| crystal | system | functional | electron-phonon coupling constant λ | electrons' mean free path at 300 K [nm] |
|---|---|---|---|---|
| orthorhombic NiGe | -3% uniaxial deformation along [010] | DFT-r2SCAN | 0.250 | 11.58 |